Calculated properties

At the DFT-HSE06 level, a Ga atom (bonded to 1 H at 1.66 Å, 3 N at 1.97 to 2.04 Å and 1 O at 2.01 Å; bonded to the added H; 0.8 Å into the Al0.25Ga0.75N from the interface at the Ga face (0001) of Al0.25Ga0.75N) at interstitial H (charge -1; 0.3 Å into the amorphous Al2O3 from the interface at the Ga face (0001) of Al0.25Ga0.75N) in a stack of Al2O3-covered Al0.25Ga0.75N(0001) (remark: one small model of the interface; the glass has partly ordered) shows a ground-state intrinsic atomic orbital (IAO) charge on the gallium atom of 0.88 e.